Cd4HgSeTe4(010) surface (Cm), 9.1 Å film by DFT-LDA => ionization potential (IP) 5.37 eV
BaBi2Li4(10-10) surface (R-3m), 5.6 Å film by HSE12 (remark: doubtful: the cells may differ in a second way, such as a distortion that only some of them made, so their differences needn't come from the stated change) => ionization potential (IP) 3.40 eV
Cl2O4Sr, neutral V_{O} center in a sheet, 28-atom cell by HSE03 (remark: doubtful) => ionization potential (IP) 5.88 eV
InSbSe2(10-10) surface (R-3m), 9.6 Å film by TASK => ionization potential (IP) 4.17 eV
BaYAgSe3 (Cmcm), (110) surface, 12.1 Å film by vdW-DF3-opt2 => ionization potential (IP) 4.98 eV
mercury sulfide(001) surface (P4_2/mnm), 12.5 Å film by r²SCAN => ionization potential (IP) 5.90 eV; vs measured: HgS (phase not stated): ionisation energy = 5.9 eV (photoelectric threshold)
Sc2CSe (R3m), (11-20) surface, 5.6 Å film by HLE17 => ionization potential (IP) 4.55 eV
Br6Cs2MnSr(10-10) surface (P-3m1), 13.3 Å film by HSE => ionization potential (IP) 6.17 eV
2H-tin disulfide (P-3m1), 2D sheet, 1 layer by r2SCAN+rVV10 => ionization potential (IP) 7.10 eV; vs measured: SnS2 (P-3m1): ionisation energy = 6.54 eV
Al3BN2P2(11-20) surface (P3m1), 8.2 Å film by r2SCAN+D3(BJ)-ATM => ionization potential (IP) 5.05 eV
ordered MgS0.5Se0.5(100) surface (Pmmn), 9.4 Å film by r²SCAN => ionization potential (IP) 5.11 eV
Cu2GeSSe2(100) surface (Cmc2_1), 5.8 Å film by HSE => ionization potential (IP) 5.84 eV